First-principles data

compound	system	functional	remark	theoretical first moment of the majority-spin Mn d-derived in-gap band, measured from the VBM [eV]	theoretical minimum energy of the spin-majority Mn d level in the band gap, measured from the valence band maximum [eV]	theoretical maximum energy of the majority-spin Mn d-derived gap states above the VBM [eV]	occupation of the majority-spin Mn d level in the band gap [%]	Mn-projected weight of the spin-majority Mn d gap state [%]
SiGe (F-43m) at a substitutional Mn doping level of 3.7×10²⁰ cm⁻³ (Si-site dopant fraction x = 1.56%)	ordered alloy supercell, periodic charge-neutral doping, pristine r2SCAN lattice constants, SOC not included	LAK on r2SCAN geometries	not checked against measurements; the valence band edge is ill-defined	0.060	0.04	0.080	98	26
Si (Fd-3m) with Mn on 1.56% of the Si sites (7.7×10²⁰ cm⁻³)	periodic array of neutral dopants, at the undoped r2SCAN lattice, site symmetry -43m, no spin-orbit coupling	TASK on r2SCAN geometries	not checked against measurements; its carriers are neither clearly free nor bound; the valence band edge is ill-defined	0.15	-0.09	0.47	66	28